dissociative (e,2e) reaction of gas-phase TaF2(NH2) leading to neutral TaF(NH2) and the F⁺ ion by B2GP-PLYP-D3(BJ)//ωB97X-D3(BJ) (remark: not checked against measurements; a ground state's spin is unsure; spin-contaminated) -> 0 K thermochemical limit for the reaction 23.98 eV
the gas-phase dissociative electron attachment e⁻ + Se(NH2)(NEtMe) → Se(NEtMe)⁻ + NH2 by ωB97M-V//ωB97X-D3(BJ) (remark: not checked against measurements) -> 0 K thermochemical limit for the reaction 0.76 eV
gas-phase ion-pair formation e⁻ + SnH3(tBu) → SnH2(tBu)⁺ + H⁻ + e⁻ by B2GP-PLYP-D3(BJ)//ωB97X-D3(BJ) (remark: not checked against measurements) -> 0 K thermochemical limit for the reaction 9.42 eV
gas-phase dissociative attachment (e + SnH3(NH2) → NH2 + SnH3⁻) by PBE0-D3(BJ)//ωB97X-D3(BJ) (remark: not checked against measurements) -> 0 K thermochemical limit for the reaction 1.19 eV
gas-phase reaction e + Sn(OAc) → Sn⁺ + OAc + 2e by ωB97M-V//ωB97X-D3(BJ) (remark: not checked against measurements) -> 0 K thermochemical limit for the reaction 11.14 eV
gas-phase dissociative ionization e⁻ + Ru(CO)3(py) → Ru(CO)3⁺ + pyridine + 2 e⁻, py: pyridine by r²SCAN-D4//ωB97X-D3(BJ) (remark: not checked against measurements) -> 0 K thermochemical limit for the reaction 9.40 eV
dissociative electron ionisation of an isolated W(CO)5(OH2) molecule into W(CO)4(OH2)⁺, neutral CO and 2 outgoing electrons by r²SCAN-D4//ωB97X-D3(BJ) (remark: not checked against measurements) -> 0 K thermochemical limit for the reaction 9.46 eV
I⁻ + Ti channel in DEA to gaseous TiI by ωB97M-V//ωB97X-D3(BJ) (remark: not checked against measurements; a ground state's spin is unsure) -> 0 K thermochemical limit for the reaction -0.08 eV
the gas-phase dissociative ionization e⁻ + Sb(iPr)Cl2 → SbCl2⁺ + iPr + 2 e⁻ by B2GP-PLYP-D3(BJ)//ωB97X-D3(BJ) (remark: not checked against measurements) -> 0 K thermochemical limit for the reaction 10.56 eV
dissociative electron ionisation of isolated RuH2(PF3)4 (products: RuH2(PF3)3, PF3⁺, 2 e⁻) by ωB97M-V//ωB97X-D3(BJ) (remark: not checked against measurements) -> 0 K thermochemical limit for the reaction 13.28 eV
gas-phase dissociative ionization e⁻ + Sn(SiMe3)Cl3 → Sn(SiMe3)Cl2⁺ + Cl + 2 e⁻ by r²SCAN-D4//ωB97X-D3(BJ) (remark: not checked against measurements) -> 0 K thermochemical limit for the reaction 10.69 eV
the gas-phase dissociative electron attachment e⁻ + GaF2(OH) → GaF(OH) + F⁻ by B2GP-PLYP-D3(BJ)//ωB97X-D3(BJ) (remark: not checked against measurements) -> 0 K thermochemical limit for the reaction 1.89 eV